DFT results

gas-phase reaction Ni(allyl)(hfac) → Ni(allyl) + hfac, hfac: hexafluoroacetylacetonato
functional: PBE0-D3(BJ)
initial-state Ni-O bond length for the ligand that is lost: 1.874 Å
total Wiberg-Mayer bond index to the leaving ligand: 0.59
net Bader charge on the leaving group in the reactant: -0.72 e
non-ZPE-corrected dissociation energy to fragments in their unrelaxed geometries: 536 kJ mol⁻¹